DFT results

Sc2GeSiO7 [Cm, monoclinic], +2.4% biaxial strain in the (010) plane by DFT-PBEsol => directional harmonic mean hole mass ⟨1/mh*⟩⁻¹ 2.362 m₀
Be2NiCo [Fm-3m, cubic] by DFT-PBEsol => calculated energy band gap 0.00 eV
clinoenstatite-type MgGeO3, +4.5% uniaxial strain along [001] by DFT-PBE (remark: doubtful) => minimum distance from O to its nearest neighbors 1.733 Å
ReSTe [P-6m2, hexagonal] by DFT-PBE => density of states N(E) averaged over approximately EF ± 0.2 eV 0.874 states/eV per atom
ordered W0.5Mo0.5O3 [Amm2, orthorhombic], +1.12% shear strain between [010] and [001] by DFT-PBE (remark: doubtful) => directional harmonic mean hole mass ⟨1/mh*⟩⁻¹ 1.644 m₀
PaCl4 [I4_1/amd, tetragonal] by r²SCANh+D4 => maximum atom-resolved spin moment 0.918 Bohr magnetons
Hf2Ta2NbC5 [R-3m, rhombohedral], +2% biaxial strain in the (0001) plane, other dimensions held by DFT-PBEsol => density of states N(E) averaged over approximately EF ± 0.2 eV 0.269 states/eV per atom, total energy per atom referenced to zero strain 19.30 meV atom⁻¹, average of the two in-plane principal stresses (tension taken as positive) 13.27 GPa
ordered Cd0.5Zn0.5WO4 [P2, monoclinic], -3% biaxial strain in the (001) plane by PBE0@PBE => calculated minimum direct band gap 5.368 eV
wurtzite SiC, +0.75% biaxial strain in the (0001) plane by DFT-r2SCAN => unit-cell parameter a 3.098 Å, unit-cell edge length c 5.042 Å, theoretical density 3.177 g/cm3, nearest-neighbor distance averaged over all atoms 1.894 Å, minimum distance from C to its nearest neighbors 1.894 Å, longest C–neighbour distance in the first coordination sphere 1.899 Å; vs observed: unstrained SiC (2H wurtzite, P63mc): density = 3.2 g/cm³ (single crystal, X-ray density, X-ray diffraction); unstrained SiC (α, hexagonal, P63mc): a = 3.082, c = 5.039 Å
Cd6SeSTe4 [P3, trigonal], -2.4% uniaxial strain along [1-100] by DFT (LDA) (remark: doubtful: the gap is so narrow that the bands may be inverted) => directional harmonic mean hole mass ⟨1/mh*⟩⁻¹ 0.112 m₀
CdPTe3 [C2/m, monoclinic], +2.4% biaxial strain in the (001) plane by PBE+D3(BJ) => mean atomic volume 30.8 Å³ per atom
ordered W0.25Mo0.75O2 [P-6m2, hexagonal] by DFT (LDA) => calculated energy band gap 0.48 eV
Ta2NbP3 [Amm2, orthorhombic] by optB86b-vdW => density of states N(E) averaged over approximately EF ± 0.2 eV 0.165 states/eV per atom
KCoNiIn9 [P-6m2, hexagonal], +1.2% biaxial strain in the (10-10) plane by PET-MAD-S 1.6 (machine-learned potential) => mean atomic volume 23.8 Å³ per atom
Fe5Rh4Co [P4/m, tetragonal] by DFT-PBE => mean atomic volume 13.2 Å³ per atom
TiCoGe [P-62m, hexagonal] by DFT-r2SCAN => magnetic moment 0.16 μB per atom